Within DFT (r2SCAN), AcBi$_2$O$_4$Br (P4/mmm, tetragonal) is found to have a Br NQCC (absolute value) of 7.63 MHz and a highest NQR transition frequency for Br of 3.81 MHz. Within r2SCAN+rVV10, LaIBr$_2$ (Cmcm, orthorhombic) is found to have an I NQCC (absolute value) of 402 MHz, a highest NQR transition frequency for I of 117 MHz, an EFG V$_{zz}$ (Br) of -8.52 ×10²¹ V/m², an EFG asymmetry parameter η at the Br site of 0.46, a Br NQCC (absolute value) of 63.6 MHz and a highest NQR transition frequency for Br of 32.9 MHz. Within r2SCAN+U, RbGdNiO$_3$ (Cmcm, orthorhombic) is found to have a Gd NQCC (absolute value) of 642 MHz, a highest NQR transition frequency for Gd of 336 MHz, an EFG V$_{zz}$ (Ni) of -14.5 ×10²¹ V/m², an EFG asymmetry parameter η at the Ni site of 0.31, a Ni NQCC (absolute value) of 56.8 MHz and a highest NQR transition frequency for Ni of 28.9 MHz. Within DFT (r2SCAN), La2MgPt2 (P4/mbm) is found to have a Mg NQCC (absolute value) of 3.54 MHz and a highest NQR transition frequency for Mg of 1.06 MHz. Within DFT (r2SCAN), MnCuAu (I4mm, tetragonal) is found to have a Cu NQCC (absolute value) of 9.78 MHz and a highest NQR transition frequency for Cu of 4.89 MHz. LaCo$_6$Si$_6$ (P6/mmm, hexagonal) was studied in DFT (r2SCAN), where its Co NQCC (absolute value) equals 14.9 MHz and its highest NQR transition frequency for Co equals 3.17 MHz. Within DFT (r2SCAN), Ca$_2$MgZn$_2$ (Cmmm, orthorhombic) is found to have a Mg NQCC (absolute value) of 7.25 MHz, a highest NQR transition frequency for Mg of 2.15 MHz, an EFG V$_{zz}$ (Zn) of 5.12 ×10²¹ V/m², an EFG asymmetry parameter η at the Zn site of 0.19, a Zn NQCC (absolute value) of 15.1 MHz and a highest NQR transition frequency for Zn of 4.50 MHz. Within DFT (r2SCAN), HfMnP (Pnma, orthorhombic) is found to have a Mn NQCC (absolute value) of 12.8 MHz, a highest NQR transition frequency for Mn of 3.49 MHz, an EFG V$_{zz}$ (P) of 1.74 ×10²¹ V/m² and an EFG asymmetry parameter η at the P site of 0.79. Within DFT (r2SCAN), CaCu$_4$Zn$_8$ (I4/mmm, tetragonal) is found to have a Cu NQCC (absolute value) of 12.6 MHz and a highest NQR transition frequency for Cu of 6.33 MHz. Within r2SCAN+rVV10, Rb2AuIBr6 (P21/c) is found to have an I NQCC (absolute value) of 2754 MHz and a highest NQR transition frequency for I of 826 MHz. Gd$_3$Mg$_3$HgIn$_2$ (P$\bar{6}$2m, hexagonal) was studied in DFT (r2SCAN), where its Mg NQCC (absolute value) equals 0.595 MHz, its highest NQR transition frequency for Mg equals 0.161 MHz, its EFG V$_{zz}$ (In) equals -8.79 ×10²¹ V/m², its EFG asymmetry parameter η at the In site equals 0.03, its In NQCC (absolute value) equals 164 MHz and its highest NQR transition frequency for In equals 27.3 MHz. Within DFT (r2SCAN), Ru$_2$CrGe (P4/mmm, tetragonal) is found to have a Cr NQCC (absolute value) of 5.83 MHz, a highest NQR transition frequency for Cr of 2.91 MHz, an EFG V$_{zz}$ (Ge) of 4.83 ×10²¹ V/m², an EFG asymmetry parameter η at the Ge site of 0.00, a Ge NQCC (absolute value) of 22.9 MHz and a highest NQR transition frequency for Ge of 3.82 MHz. HfZrBiAs (P$\bar{6}$m2, hexagonal) was studied in DFT (r2SCAN), where its Zr NQCC (absolute value) equals 8.23 MHz, its highest NQR transition frequency for Zr equals 2.47 MHz, its EFG V$_{zz}$ (As) equals 0.82 ×10²¹ V/m², its EFG asymmetry parameter η at the As site equals 0.00, its As NQCC (absolute value) equals 6.15 MHz and its highest NQR transition frequency for As equals 3.07 MHz. Cs2MnNp2Se6 (C2/m) was studied in r2SCAN+rVV10, where its Mn NQCC (absolute value) equals 4.98 MHz and its highest NQR transition frequency for Mn equals 1.47 MHz. LaIn$_2$Bi (P4/mmm, tetragonal) was studied in r2SCAN+rVV10, where its In NQCC (absolute value) equals 226 MHz, its highest NQR transition frequency for In equals 35.7 MHz, its EFG V$_{zz}$ (Bi) equals 51.2 ×10²¹ V/m², its EFG asymmetry parameter η at the Bi site equals 0.00, its Bi NQCC (absolute value) equals 522 MHz and its highest NQR transition frequency for Bi equals 87.1 MHz. Within r2SCAN+U+rVV10, MnGeI$_4$ (C2/m, monoclinic) is found to have a Ge NQCC (absolute value) of 1.58 MHz and a highest NQR transition frequency for Ge of 0.261 MHz. CaLa$_2$B$_{10}$O$_{19}$ (C2, monoclinic) was studied in DFT (r2SCAN), where its La NQCC (absolute value) equals 49.7 MHz and its highest NQR transition frequency for La equals 10.5 MHz. Within DFT (r2SCAN), Sr$_2$Pd$_4$ZnSn$_3$ (P$\bar{4}$m2, tetragonal) is found to have a Zn NQCC (absolute value) of 11.1 MHz and a highest NQR transition frequency for Zn of 3.33 MHz. Within DFT (r2SCAN), Zr$_3$Cu$_3$Al$_2$ (P$\bar{6}$2m, hexagonal) is found to have a Cu NQCC (absolute value) of 5.06 MHz, a highest NQR transition frequency for Cu of 2.89 MHz, an EFG V$_{zz}$ (Al) of -1.23 ×10²¹ V/m², an EFG asymmetry parameter η at the Al site of 0.00, an Al NQCC (absolute value) of 4.35 MHz and a highest NQR transition frequency for Al of 1.30 MHz. Within DFT (r2SCAN), Na2BiScS4 (P2/m) is found to have a Sc NQCC (absolute value) of 3.82 MHz and a highest NQR transition frequency for Sc of 0.806 MHz. Within DFT (r2SCAN), La$_2$Mn$_2$C$_2$N (C2/m, monoclinic) is found to have a Mn NQCC (absolute value) of 23.8 MHz, a highest NQR transition frequency for Mn of 7.11 MHz, an EFG V$_{zz}$ (C) of 1.07 ×10²¹ V/m², an EFG asymmetry parameter η at the C site of 0.01, an EFG V$_{zz}$ (N) of 0.43 ×10²¹ V/m² and an EFG asymmetry parameter η at the N site of 0.76. Cs$_3$Bi$_2$ScS$_6$ (C2/m, monoclinic) was studied in r2SCAN+rVV10, where its Sc NQCC (absolute value) equals 4.79 MHz and its highest NQR transition frequency for Sc equals 1.02 MHz. Y$_3$Sc$_2$Al$_3$O$_{12}$ garnet was studied in DFT (r2SCAN), where its O NQCC (absolute value) equals 1.43 MHz and its highest NQR transition frequency for O equals 0.402 MHz. Within r2SCAN+U, MgNiMoO(PO$_4$)$_2$ (Pnma, orthorhombic) is found to have a Ni NQCC (absolute value) of 3.92 MHz, a highest NQR transition frequency for Ni of 1.99 MHz, an EFG V$_{zz}$ (Mo) of -14.4 ×10²¹ V/m², an EFG asymmetry parameter η at the Mo site of 0.66, a Mo NQCC (absolute value) of 7.65 MHz and a highest NQR transition frequency for Mo of 2.14 MHz. Within DFT (r2SCAN), Sr2CoAsN (P4/mmm) is found to have a Co NQCC (absolute value) of 72.2 MHz, a highest NQR transition frequency for Co of 15.5 MHz, an EFG V$_{zz}$ (As) of 18.3 ×10²¹ V/m², an EFG asymmetry parameter η at the As site of 0.00, an As NQCC (absolute value) of 138 MHz and a highest NQR transition frequency for As of 68.8 MHz. KCaFeBr$_5$ (C2/c, monoclinic) was studied in r2SCAN+U+rVV10, where its Ca NQCC (absolute value) equals 2.35 MHz, its highest NQR transition frequency for Ca equals 0.500 MHz, its EFG V$_{zz}$ (Fe) equals 18.5 ×10²¹ V/m² and its EFG asymmetry parameter η at the Fe site equals 0.10. Within DFT (r2SCAN), Sc$_2$MgZn$_3$ (P$\bar{3}$m1, trigonal) is found to have a Mg NQCC (absolute value) of 2.98 MHz and a highest NQR transition frequency for Mg of 0.895 MHz. NaCu$_2$PSe$_4$ (I$\bar{4}$2m, tetragonal) was studied in DFT (r2SCAN), where its Cu NQCC (absolute value) equals 6.12 MHz, its highest NQR transition frequency for Cu equals 3.06 MHz, its EFG V$_{zz}$ (P) equals 0.58 ×10²¹ V/m², its EFG asymmetry parameter η at the P site equals 0.00, its EFG V$_{zz}$ (Se) equals 44.7 ×10²¹ V/m² and its EFG asymmetry parameter η at the Se site equals 0.44. CsBrF$_2$ (R$\bar{3}$m, rhombohedral) was studied in DFT (r2SCAN), where its Br NQCC (absolute value) equals 1083 MHz, its highest NQR transition frequency for Br equals 542 MHz, its EFG V$_{zz}$ (F) equals 20.1 ×10²¹ V/m² and its EFG asymmetry parameter η at the F site equals 0.00. MgZnCoF$_6$ (P$\bar{3}$1c, trigonal) was studied in r2SCAN+U, where its Zn NQCC (absolute value) equals 3.56 MHz, its highest NQR transition frequency for Zn equals 1.07 MHz, its EFG V$_{zz}$ (Co) equals 9.89 ×10²¹ V/m², its EFG asymmetry parameter η at the Co site equals 0.00, its Co NQCC (absolute value) equals 100 MHz and its highest NQR transition frequency for Co equals 21.5 MHz. CsMnUS$_3$ (Cmcm, orthorhombic) was studied in r2SCAN+rVV10, where its Mn NQCC (absolute value) equals 40.6 MHz and its highest NQR transition frequency for Mn equals 12.1 MHz. Within DFT (r2SCAN), V3AuN (Pm-3m) is found to have a N NQCC (absolute value) of 0.049 MHz and a highest NQR transition frequency for N of 0.037 MHz.